Simulation summary

* potassium iron plutonium oxide K2FePu3O12 [C2/m]: r2SCAN+U minimum Pu–O interatomic distance 1.85 angstrom, minimum Fe–O interatomic distance 1.97 angstrom, minimum K–O interatomic distance 2.82 angstrom
* intermetallic MnCu3Au4 [Pmma]: r2SCAN meta-GGA minimum Cu–Au interatomic distance 2.68 angstrom, minimum Mn–Au interatomic distance 2.73 angstrom
* intermetallic Ta2FeRu [Fm-3m]: r2SCAN meta-GGA minimum Ta–Fe interatomic distance 2.70 angstrom, minimum Ta–Ru interatomic distance 2.70 angstrom
* intermetallic Pu5Os3 [I4/mcm]: r2SCAN meta-GGA minimum Pu–Os interatomic distance 2.80 angstrom
* intermetallic V2Ru3Zn [P4/mmm]: r2SCAN meta-GGA minimum V–Ru interatomic distance 2.50 angstrom, minimum Ru–Zn interatomic distance 2.65 angstrom
* intermetallic YTa6Sn6 [P6/mmm]: r2SCAN meta-GGA Ta–Ta nearest-neighbor distance 2.87 angstrom, minimum Ta–Sn interatomic distance 2.91 angstrom, minimum Y–Sn interatomic distance 3.16 angstrom
* ZrRu6P4 [P-6m2]: r2SCAN meta-GGA minimum Ru–P interatomic distance 2.28 angstrom, minimum Zr–P interatomic distance 2.91 angstrom
* RbCd(SO4)2 [P-3]: r2SCAN meta-GGA minimum S–O interatomic distance 1.46 angstrom, minimum Cd–O interatomic distance 2.26 angstrom, minimum Rb–O interatomic distance 3.01 angstrom
* potassium barium thorium oxide K2BaThO4 [P2/m]: r2SCAN meta-GGA minimum Th–O interatomic distance 2.27 angstrom, minimum Ba–O interatomic distance 2.65 angstrom, minimum K–O interatomic distance 2.78 angstrom
* intermetallic Ca2NiIn2 [C2/m]: r2SCAN meta-GGA minimum Ni–In interatomic distance 2.57 angstrom, minimum Ca–Ni interatomic distance 3.15 angstrom
* intermetallic Zr4Mn2In5 [P2/m]: r2SCAN meta-GGA Mn–Mn nearest-neighbor distance 2.57 angstrom, minimum Zr–Mn interatomic distance 2.76 angstrom, minimum Mn–In interatomic distance 2.83 angstrom, In–In nearest-neighbor distance 3.00 angstrom
* K2MgBr6 [C2/m]: r2SCAN+rVV10 minimum Mg–Br interatomic distance 2.53 angstrom, minimum K–Br interatomic distance 3.16 angstrom
* hafnium zirconium palladium antimonide Hf2ZrPd4Sb4 [Pm]: r2SCAN meta-GGA minimum Pd–Sb interatomic distance 2.61 angstrom, minimum Hf–Sb interatomic distance 2.81 angstrom, minimum Hf–Pd interatomic distance 2.93 angstrom, minimum Zr–Sb interatomic distance 2.94 angstrom
* barium silver gallium sulfide Ba2AgGaS4 [P21/c]: r2SCAN+rVV10 minimum Ga–S interatomic distance 2.26 angstrom, minimum Ag–S interatomic distance 2.50 angstrom, minimum Ba–S interatomic distance 3.13 angstrom
* LuPbH [P-6m2]: r2SCAN meta-GGA minimum Lu–H interatomic distance 2.06 angstrom, minimum Lu–Pb interatomic distance 3.27 angstrom
* C10H10N8O6S [C2/c]: r2SCAN+rVV10 minimum H–N interatomic distance 1.03 angstrom, minimum C–H interatomic distance 1.08 angstrom, minimum C–O interatomic distance 1.22 angstrom, minimum C–N interatomic distance 1.31 angstrom, C–C nearest-neighbor distance 1.39 angstrom, minimum O–S interatomic distance 1.46 angstrom